Crystal	Symmetry	System	Functional	Remark	Result
trirutile-type NiO6Ta2	-	nickel-site tin, 1 out of 4	HISS	-	theoretical widest band gap in the vicinity of the Fermi level 3.634 eV; net spin magnetization integrated over the cell 4 Bohr magnetons; highest spin moment of any atom 1.779 Bohr magnetons
Co2Sc5(001) slab	No. 15	15.8-Å-thick slab	r²SCAN+rVV10	-	theoretical band gap 0.00 eV
BaNiGe	-	(001) film, about 8 Å thick (on the ordered crystal's own axes), with Ga for the outermost Ge	PBEsol	-	work function 3.96 eV
AlBa2BiO6	No. 225	bismuth-site tungsten, 1 out of 4	BEEF-vdW	-	theoretical widest band gap in the vicinity of the Fermi level 1.130 eV; theoretical energy gap between occupied and unoccupied states 0.000 eV
CoCu10Ni3	No. 5	-	r2SCAN	-	net magnetic moment μ 0.15 μB per atom
Sr2Pd4Zn5	Fmmm	Cd substituting for Zn (site 3 of 3), 1 in 15	r2SCAN	-	energy of substitution 0.37 eV
IrPdGe2	Pmn21	(010) surface, 11.1 Å film	r2SCAN	-	work function 4.68 eV
ordered FeGa0.25Al0.75	No. 47	iron-site cobalt (next to 8 Al), 1 out of 16	PBEsol	-	length of lattice vector a 2.853 Å; length of lattice vector b 4.018 Å; c lattice constant 8.041 Å; ⟨dNN⟩ (dopant site, 8-fold coordination) 2.451 Å; atomic volume change ΔΩ/Ω0 -0.150 %
PbSeSnTe	No. 166	tellurium-site phosphorus (next to 6 Sn), 1 out of 8	r2SCAN	doubtful: the cells may differ in a second way, such as a distortion that only some of them made, so their differences needn't come from the stated change	energy of substitution 1.05 eV
Ga4MgSc8Zn3	No. 221	-	r2SCAN	-	crystallographic density Dx 4.710 g/cc; average distance from each atom to its closest neighbor 2.881 Å; length of lattice vector a 6.716 Å; average bond length from Zn to its 8 closest atoms 2.890 Å; average bond length from Mg to its 8 closest atoms 2.962 Å
BaO3Pd(10-10) slab	No. 186	4.9-Å-thick slab	HSE06	-	average distance from each atom to its closest neighbor 2.131 Å; z_max − z_min of the slab's atomic positions 2.998 Å; min. internuclear distance 1.996 Å
Hf2TiSnS8	P3m1	neutral S vacancy (site 4 of 8), 36-atom cell, from the pure elements	r²SCAN+D3(BJ)	-	defect formation energy 1.85 eV